Calculated properties

Fe3Cr5S12 (space group P3) | r2SCAN | crystal density: 3.87 g/cm³ | energy relative to the most stable decomposition products: 45 meV atom⁻¹ | cohesive energy per atom: 4.16 eV per atom
Mn2Ni5O8 (space group Immm) | r2SCAN+U | crystal density: 5.94 g/cm³ | energy relative to the most stable decomposition products: 28 meV atom⁻¹
HLu2NbO6 (space group Pc) | r2SCAN | magnetic moment: 0.00 μB/atom
Fe2I4Se (space group C2) | r2SCAN | formation enthalpy: -0.32 eV per atom
ordered CsI0.8Br0.2 (space group P4/m) | HSE06 | calculated electronic band gap: 4.94 eV
Br2HLa (space group P63/mmc) | HSE06 | calculated electronic band gap: 4.90 eV
C2F2Gd4O (space group P-3m1) | r2SCAN+rVV10 | magnetic moment: 3.11 μB/atom
CoFePt2 (space group P4/mmm) | r2SCAN | crystal density: 15.36 g/cm³ | energy relative to the most stable decomposition products: -28 meV atom⁻¹ | cohesive energy per atom: 5.48 eV per atom | density of states at the Fermi level: 0.42 per eV per atom
Ba2GdNiO6 (space group Fm-3m) | r2SCAN+U | atomic volume: 14.0 Å^3/atom
UPtAu4 (space group F-43m) | PBE | magnetic moment: 0.00 μB/atom
rock-salt cesium hydride (space group Fm-3m) | HSE06 | calculated direct gap E_g^dir: 3.26 eV; vs expt.: band gap = 4.4 eV (at zero pressure)
InSc2Zr7 (space group P21/m) | r2SCAN | atomic volume: 23.3 Å^3/atom
BaAl3 (space group Cmcm) | r2SCAN | calculated electronic band gap: 0.00 eV
Cs2CuF6 (space group I4/mmm) | r2SCAN+rVV10 | bulk modulus K: 22 GPa
B4H2MgO8 (space group P2) | HSE06+D3 | calculated electronic band gap: 7.93 eV
B3Ir2 (space group P63/mmc), non-spin-polarized | r2SCAN | crystal density: 13.64 g/cm³ | cohesive energy per atom: 6.71 eV per atom | density of states at the Fermi level: 0.21 per eV per atom